DFT results

r2SCAN meta-GGA run on La4MgZn [P4/mmm] finished: site moments (Mg) = -0.09 μB, site moments (Zn) = -0.07 μB
r2SCAN meta-GGA run on Ca2ZrSnN4 [P2/m] finished: nearest neighbours (Sn–N) = 2.24 Å, nearest neighbours (Zr–N) = 2.24 Å, nearest neighbours (Ca–N) = 2.45 Å
r2SCAN shifted to the HSE06 gap + spin-orbit coupling run on ordered Cs0.5Rb1.5MgPb [Pm, No. 6] finished: calculated onset above band gap = 0.41 eV, onset of direct absorption at 10 per μm = 1.14 eV, direct absorption at 589 nm = 57 per μm, efficiency of an ideal solar cell 0.5 μm thick by direct absorption = 0.1 %
r2SCAN meta-GGA run on MnAuSb2 (manganese gold antimonide) [Pm, No. 6] finished: plasma frequency = 6.85 eV, rms Fermi velocity = 9.60 ×10⁵ m/s, resistivity times mean free path = 10.6 ×10⁻¹⁶ Ω m², lowest plasma frequency = 6.36 eV, highest plasma frequency = 7.26 eV, resistivity times mean free path along best axis = 9.63 ×10⁻¹⁶ Ω m²
r2SCAN meta-GGA run on Co2NiPd8 [C2/m] finished: net magnetic moment = 0.72 μB/atom
r2SCAN+rVV10 run on C2H8CdN4O8Re2S2 [P-1, No. 2] finished: hole mass (at 4° from c) = 2.3 m_e, hole mass (at 4° from [1−10]) = 19 m_e
r2SCAN meta-GGA run on Fe-Rh-Pd compound Fe2RhPd5 [Pbam, No. 55] finished: magnetisation = 0.98 T, spin polarisation at Fermi level = -43 %
r2SCAN meta-GGA run on Ca-Cu-Ga compound CaCuGa6 [P4/mmm, No. 123] finished: electrons per atom (filled shells, Cu 3d) = 9.7, band centre from the Fermi level (filled shells, Cu 3d) = -3.91 eV, electrons per atom (filled shells, Ga 4s) = 1.1, band centre from the Fermi level (filled shells, Ga 4s) = -6.87 eV, electrons per atom (filled shells, Ga 4p) = 2.3, band centre from the Fermi level (filled shells, Ga 4p) = -3.79 eV
r2SCAN meta-GGA run on Ca-Rh-Pt compound Ca8Rh2Pt [Cm, No. 8] finished: mean Bader charge (Ca) = 1.13 e, mean Bader charge (Rh) = -3.16 e, mean Bader charge (Pt) = -2.70 e
r2SCAN+rVV10 run on RbNa2ScI6 [R3] finished: mean Bader basin volume (Rb) = 29.7 Å³, mean Bader basin volume (Na) = 10.3 Å³, mean Bader basin volume (Sc) = 11.6 Å³, mean Bader basin volume (I) = 54.8 Å³
r2SCAN shifted to the HSE06 gap run on ordered Rb0.5K0.5F [R-3m, No. 166] finished: onset of direct absorption at 1 per μm = 7.99 eV, calculated onset above band gap = 0.03 eV, onset of direct absorption at 10 per μm = 8.85 eV, direct absorption at 589 nm = 0.00 per μm, efficiency of an ideal solar cell 0.5 μm thick by direct absorption = 0.0 %
r2SCAN meta-GGA run on BaMg2Ge2 (barium magnesium germanide) [I4/mmm, No. 139] finished: electrons per atom (filled shells, Ba 5p) = 6.0, band centre from the Fermi level (filled shells, Ba 5p) = -14.00 eV, electrons per atom (filled shells, Ge 4s) = 1.7, band centre from the Fermi level (filled shells, Ge 4s) = -8.59 eV, electrons per atom (filled shells, Ge 4p) = 4.0, band centre from the Fermi level (filled shells, Ge 4p) = -2.38 eV
r2SCAN meta-GGA run on Hf2Ni2Be15 [R-3m] finished: width of hyperbolic range = 0.00 eV, mean interband ε2 from 800 to 2500 nm = 43
r2SCAN+rVV10 run on TlTaOI4 [C2] finished: calculated least direct gap = 1.22 eV, calculated band gap with spin-orbit coupling = 0.68 eV
r2SCAN+rVV10 run on C20H28N4NiO14 [P-1, No. 2] finished: electrons per atom (filled shells, C 2p) = 2.5, band centre from the valence band top (filled shells, C 2p) = -5.61 eV, electrons per atom (filled shells, O 2p) = 4.9, band centre from the valence band top (filled shells, O 2p) = -4.09 eV
r2SCAN meta-GGA run on SrCu2S2 [Pnma] finished: calculated least direct gap = 1.19 eV